{"compound": "normal spinel Al2MgO4", "system": "substitutional ruthenium impurity at the magnesium site (Ru_Mg)", "method": "r²SCAN with HSE06 band edges", "remark": "a charge may not be stable; the carriers may be the host's own", "highest stable charge [e]": 4}